Calculations on rhombohedral AlGa3Sb3P in R3m, rhombohedral with PBEsol (remark: doubtful: the gap is so narrow that the bands may be crossed or inverted) yield a calculated band gap of 0.05 eV.
With DD-PBE0+SOC, we obtain for tetragonal BaCaIn2Al2Te8 in P422, tetragonal a calculated band gap of 1.31 eV.